## MnGeSe3 [R-3, No. 148], 300 K
r2SCAN+rVV10 results
phonon frequency at which cumulative κ_lat reaches 50% of the total: 47 cm^-1
phonon frequency at which cumulative κ_lat reaches 90% of the total: 78 cm^-1

## Sr2Ca(BO3)2 [C2/m, No. 12], 300 K
r2SCAN results
phonon frequency at which cumulative κ_lat reaches 50% of the total: 66 cm^-1
phonon frequency at which cumulative κ_lat reaches 90% of the total: 259 cm^-1

## Zr2Pt2GaSb [I-42d, No. 122], 600 K
r2SCAN results
phonon frequency at which cumulative κ_lat reaches 50% of the total: 56 cm^-1
phonon frequency at which cumulative κ_lat reaches 90% of the total: 116 cm^-1

## langasite-type strontium tantalum gallium silicate, 600 K
r2SCAN results
phonon frequency at which cumulative κ_lat reaches 50% of the total: 53 cm^-1
phonon frequency at which cumulative κ_lat reaches 90% of the total: 294 cm^-1

## MgGaF5 [C2221, No. 20], 600 K
r2SCAN results
phonon frequency at which cumulative κ_lat reaches 50% of the total: 64 cm^-1
phonon frequency at which cumulative κ_lat reaches 90% of the total: 222 cm^-1

## FeSbSe [P21/c], at 600 K
r2SCAN results
phonon frequency at which cumulative κ_lat reaches 50% of the total: 71 cm^-1
phonon frequency at which cumulative κ_lat reaches 90% of the total: 137 cm^-1

## Li2PdP2O7 [Imma, No. 74], 300 K
r2SCAN results
phonon frequency at which cumulative κ_lat reaches 50% of the total: 56 cm^-1
phonon frequency at which cumulative κ_lat reaches 90% of the total: 176 cm^-1

## La2ScRhO6 [P21/c], at 300 K
r2SCAN results
phonon frequency at which cumulative κ_lat reaches 50% of the total: 49 cm^-1
phonon frequency at which cumulative κ_lat reaches 90% of the total: 145 cm^-1

## Fe2Al3Si3 [P21/c], at 600 K
r2SCAN results
phonon frequency at which cumulative κ_lat reaches 50% of the total: 54 cm^-1
phonon frequency at which cumulative κ_lat reaches 90% of the total: 206 cm^-1

## YAlIrO6 [P-31c], at 600 K
r2SCAN results
phonon frequency at which cumulative κ_lat reaches 50% of the total: 71 cm^-1
phonon frequency at which cumulative κ_lat reaches 90% of the total: 172 cm^-1

## Ni2Si(P2O7)2 [C2/c, No. 15], 600 K
r2SCAN+U results
phonon frequency at which cumulative κ_lat reaches 50% of the total: 66 cm^-1
phonon frequency at which cumulative κ_lat reaches 90% of the total: 438 cm^-1

## BaMg2(PO4)2 [R-3, No. 148], 600 K
r2SCAN results
phonon frequency at which cumulative κ_lat reaches 50% of the total: 118 cm^-1
phonon frequency at which cumulative κ_lat reaches 90% of the total: 433 cm^-1

## Ca2CuRuO6 [P21/c, No. 14], 600 K
r2SCAN results
phonon frequency at which cumulative κ_lat reaches 50% of the total: 81 cm^-1
phonon frequency at which cumulative κ_lat reaches 90% of the total: 214 cm^-1

## ordered In0.5Ga0.5F3 [R-3, No. 148], 600 K
r2SCAN results
phonon frequency at which cumulative κ_lat reaches 50% of the total: 56 cm^-1
phonon frequency at which cumulative κ_lat reaches 90% of the total: 201 cm^-1

## half-Heusler HfCoSb, 600 K
r2SCAN results
phonon frequency at which cumulative κ_lat reaches 50% of the total: 84 cm^-1
phonon frequency at which cumulative κ_lat reaches 90% of the total: 166 cm^-1

## Li4Ca(BO3)2 [Pnnm, No. 58], 300 K
r2SCAN results
phonon frequency at which cumulative κ_lat reaches 50% of the total: 63 cm^-1
phonon frequency at which cumulative κ_lat reaches 90% of the total: 191 cm^-1